Simulation summary

| compound | case | functional | remark | result |
|---|---|---|---|---|
| near-interfacial C-site Si in the SiO2/4H-SiC(11-20) system | 4H-SiC region, 6.8 Å from interface no. 1, 4 Si in the site's first coordination shell | HSE06 | one site in one model | net spin magnetic moment in charge state +1 1 μ_B; d_min of the Si atom (bond to Si, q = +1) 2.161 Å; IAO charge of the Si atom, charge state +1 -0.12 e; highest Hirshfeld atomic spin density, on Si, q = +1 0.23 μ_B |
| interstitial H near the SiO2/Si0.75Ge0.25(001) interface, with the Si0.75Ge0.25 strained to Si | 0.6 Å deep in the amorphous SiO2 measured from interface #1, number of Si bonds 1 for charge +1 e and 1 for charge -1 e | HSE06 | one site in one model; its rebonding leaves an atom further out short of a bond | net spin magnetic moment in charge state -1 0.00 μ_B; d_min of the H atom (bond to Si, q = -1) 1.483 Å; IAO charge of the H atom, charge state -1 -0.16 e |
| O vacancy with 2 N in place of 2 O beside it near the interface of Al2SiO5 on GaN(0001) | interface 1 between GaN (Ga face, (0001)) and amorphous Al2SiO5, 0.8 Å into the Al2SiO5 | HSE06 | one site in one model; its depth differs with its charge | net spin magnetic moment in charge state -2 0.00 μ_B |
| single NO molecule on freestanding graphene with a pore formed by removing one six-carbon ring and substituting N for the 6 edge atoms | at its physisorption site | r2SCAN+rVV10 | the spin state depends on the k-mesh | total magnetic moment μ_tot (spin contribution) 0.64 μ_B |
| interstitial Ni atom in a-SiOₓ (x = 1.5) | q = +1, ensemble mean over amorphous models, lowest-energy site in each | r2SCAN | the glass is a bond-switching model | net spin magnetization 1 μ_B |
| an O vacancy with 2 N in place of 2 O beside it near the interface of amorphous Al2O3 on amorphous InGa3Zn2O8 | 0.3 Å into the amorphous InGa3Zn2O8 from interface 1 | HSE06 | one site in one model; involves a charge at which two N have bonded as N2 or its anion | net spin magnetic moment in charge state +5 1 μ_B; highest Hirshfeld atomic spin density, on N, q = +5 0.41 μ_B |
| Sn adsorbed on a freestanding phosphorene monolayer | - | HSE06 | such sites, shapes and spins missed their lab check | total spin magnetisation (q = +1) 1 μ_B; d_min(Sn–P) in charge state +1 2.67 Å; Sn height above the top atomic layer in charge state +1 1.91 Å; Bader charge on Sn (q = +1) 0.63 e; total spin magnetisation (q = 0) 0.0 μ_B; d_min(Sn–P) in charge state 0 2.59 Å |
| interstitial Sn in a-Si:H with 10 at.% H | q = 0, mean over supercells | r2SCAN | a learned potential made the glass; a saddle is unconfirmed | total spin magnetic moment at the top of the migration barrier 0.0 μ_B; NN distance of Sn (migration transition state, TS) 2.53 Å; elastic strain energy of the glass network at the migration transition state 2.49 eV |
| one O atom on freestanding h-BN monolayer with a Stone–Thrower–Wales defect | transition state for passage through the defect, whose two faces differ after relaxation, one taken as the upper | r2SCAN+rVV10 | bonds of the sheet break open; the atom heals the defect | total magnetic moment μ_tot (spin contribution) 0.00 μ_B |
| Al on In's site near the interface of amorphous Al2O3 on amorphous In3GaZn2O8 | 0.7 Å into the amorphous In3GaZn2O8 from interface 1, at a site bonded to 5 O | HSE06 | one site in one model | net spin magnetic moment in charge state 0 0.00 μ_B; d_min of the Al atom (bond to O, q = 0) 1.803 Å; IAO charge of the Al atom, charge state 0 1.26 e |
| one Si atom on free-standing monolayer h-BN with a single B vacancy | where it lands | HSE06-D3(BJ) on r2SCAN+rVV10 geometries | - | total magnetic moment μ_tot (spin contribution) 1 μ_B; computed Eg at Γ (71-atom periodic sheet) 2.90 eV |
| O vacancy near the amorphous-Al2O3/bixbyite-In2O3(001) interface | site in the amorphous Al2O3 film, 4.0 Å off interface 1, CN = 3 (Al) | HSE06 | one site in one model | net spin magnetic moment in charge state 0 0.00 μ_B; closest Al–Al distance across the vacancy at charge 0 2.79 Å |